pristine CoSi2(111) terminated by a complete Si–Co–Si triple layer, F atom (bonded to C; one of 6 alike) of intact adsorbed hexafluoroacetylacetone (enol), 0.91 nm⁻² coverage / PBEsol ΔSCF on r2SCAN+rVV10 geometries (remark: not checked against measurements) / core-level F 1s binding-energy shift (relative to F bonded to C in gaseous Hhfac, 1.34 Å from its heavy neighbour, after adding the adsorbate-free surface's work function): -2.07 eV
Ge:Hf0.5Zr0.5O2, monoclinic P21/c, with Ge on 6.25% of cation sites and uncompensated V_O on 1.56% of O sites, zero pressure, one Hf15Zr15Ge2O63 SQS / DFT-PBEsol (remark: not checked against measurements) / direction-averaged clamped-strain static permittivity: 19.4 / tr(ε∞)/3: 5.18 / lowest eigenvalue of the clamped static dielectric tensor: 16.5 / intermediate principal static dielectric constant (strain-clamped): 19.8 / largest principal static dielectric constant at fixed strain: 21.8
YBr3 → YBr2 + Br (gas phase) / PBE0-D3(BJ)//ωB97X-D3(BJ) (remark: not checked against measurements) / bond dissociation energy at 0 K: 4.62 eV
HCO adsorbed on the Si-terminated NbSi2(10-12) surface / optB88-vdW//rev-vdW-DF2 (remark: the same calculation in rev-vdW-DF2 missed its lab check) / formation energy relative to CH4(g), H2O(g) and H2(g): 1.05 eV
Al,Ge-codoped polar orthorhombic (Pca2_1) HfO2 with Al on 12.5% and Ge on 6.25% of the cation sites and compensating vacancies on 3.12% of the O sites, zero pressure, one Hf26Al4Ge2O62 SQS / DFT (r2SCAN) (remark: the polar phase is strongly distorted) / direction-averaged clamped-strain static permittivity: 23.3 / static dielectric tensor component ε11 at fixed strain, with 1 along the long axis a: 20.1 / ε22(0), electronic plus ionic, at fixed strain: 25.1 / static relative permittivity εr along the polar c-axis at constant strain: 24.7
non-crystalline In–Ga–Zn oxide with [In]:[Ga]:[Zn] = 2:3:1, O atom (bonded to 2 In, 1 Ga and 1 Zn; 3.70 Å from the defect) at an O vacancy (charge 0; the missing O was bonded to 1 In, 1 Ga and 1 Zn; nearest metals Ga at 1.4 Å, Zn at 2.0 Å, In at 2.0 Å, In at 3.3 Å and Zn at 3.4 Å) / LAK on r2SCAN geometries (remark: such values missed their lab check; a learned potential made the glass) / ¹⁷O QCC (C_Q): -3.27 MHz
interstitial O2 in a-InGaZnO with In:Ga:Zn = 2:1:3, void-adjacent site, q = 0 geometry: triplet O2, d(O–Zn) = 2.15 Å, no metal bond on the second O / HSE06 (relaxed in HSE06) (remark: a learned potential made the glass; not checked against measurements, and a related check on crystals missed; one site in one model) / trap depth Ec − Et (2-/0): 0.37 eV / trap depth Ec − Et (-/0): 0.71 eV / trap depth Ec − Et (2-/-): 0.03 eV
bare, unpassivated (110) NiAl, intact adsorbed AlCl3, 1.08 nm⁻² coverage / r2SCAN on r2SCAN+rVV10 geometries / work function Φ of the adsorbate/substrate system: 5.42 eV
F-43m GaAs containing 6.9×10²⁰ cm⁻³ of Sn_Ga defects (3.12% of Ga sites), periodic dopants in charge state q = 0, undoped lattice parameters from r2SCAN, w/o SOC / HSE06 on r2SCAN geometries (remark: not checked against measurements) / impurity scattering potential for electrons (rms matrix element times cell volume) at q = 0.96 Å⁻¹ and 0.42 eV from the conduction band edge: 54 eV Å³
amorphous oxide of In and Ga in the atomic ratio 1:2, O atom (bonded to 3 Ga; 3.50 Å from the defect) at interstitial H (charge -1; as a hydroxyl; nearest metals In at 2.6 Å, In at 2.8 Å, Ga at 2.9 Å, Ga at 3.0 Å and Ga at 3.4 Å) / LAK on r2SCAN geometries (remark: such values missed their lab check; a learned potential made the glass; metals trap two of the electrons, and in HSE06 such forms are almost never as stable as charge +1) / ¹⁷O QCC (C_Q): 5.81 MHz
gas-phase dissociative electron attachment e⁻ + Li(allyl) → Li⁻ + allyl / PBE0-D3(BJ)//ωB97X-D3(BJ) (remark: not checked against measurements) / minimum energy thermochemically required for the reaction at 0 K: 1.52 eV
SiMe3(OH) adsorbed on amorphous SiO2 with 4.1 OH per nm², not dissociated, surface concentration 0.69E14 cm-2 / HSE06-D3//r2SCAN+rVV10 (remark: the same calculation in r2SCAN+rVV10 missed its lab check; one small patch, and a learned potential made the glass; the surface is metastable, as it has a lower form) / ΔE_ads (negative means binding): -1.23 eV
tetragonal (P42/nmc) HfO2 with uncompensated vacancies on 1.56% of the O sites, clamped to the polar phase's (001) plane at -2% biaxial strain, in its own lowest orientation, Hf32O63 cell / DFT-PBEsol (remark: not checked against measurements) / pseudocubic lattice parameter, shortest axis: 4.916 Å / intermediate-length cell edge in the pseudocubic setting: 5.122 Å / longest cell edge in the pseudocubic setting: 5.183 Å
gas-phase ligand-exchange reaction InF3 + SiH3N(CH3)2 → In(N(CH3)2)F2 + SiH3F / ωB97X-D3(BJ) / new In–N bond length in the first product: 1.97 Å / Mayer bond order of the first product's new indium–nitrogen bond: 1.12 / Hirshfeld charge of In in the first product: 0.83 e / distance between the newly bonded Si and F atoms in the second product: 1.61 Å / Mayer bond order of the new Si-F bond in the second product: 1.06 / charge on the silicon centre in the second product by Hirshfeld partitioning: 0.43 e
Sc,Nb-codoped polar orthorhombic ZrO2 (Pca2₁) with 12.5% Sc and 12.5% Nb on the cation sites, zero pressure, one Zr24Sc4Nb4O64 SQS / DFT (LDA) / direction-averaged clamped-strain static permittivity: 25.9 / static dielectric tensor component ε11 at fixed strain, with 1 along the long axis a: 22.7 / ε22(0), electronic plus ionic, at fixed strain: 28.2 / static relative permittivity εr along the polar c-axis at constant strain: 26.7
gaseous CHF2I, name: difluoroiodomethane / r2SCAN-D4//ωB97X-D3(BJ) / IP_ad: 9.75 eV